DFT results

crystal  space group  functional  result
monoclinic GeLi2S2Se2Sr  C2, monoclinic  SevenNet-l3i5 (machine-learned potential)  formation energy -1.19 eV/atom
L21 Fe2GeTi  -  DFT (PBEsol)  lowest optical phonon at the zone centre (negative if imaginary) 246.9 cm⁻¹